1. Cr(CO)₆ adsorbed on the Ru(0001)(2×2)-O surface with O in hcp hollows at 1/4 ML, coverage 0.99 per nm², intact: r2SCAN+rVV10 (remark: at best metastable, as a reacted form is lower in r2SCAN+rVV10) shortest bond length between an Cr atom of the adsorbate and an Ru atom of the surface 2.73 Å, shortest bond length between an C atom of the adsorbate and an Ru atom of the surface 2.19 Å, shortest bond length between an O atom of the adsorbate and an Ru atom of the surface 2.12 Å, largest C-O bond length change, adsorbed minus free molecule 0.099 Å, largest Cr-C bond length change, adsorbed minus free molecule 0.080 Å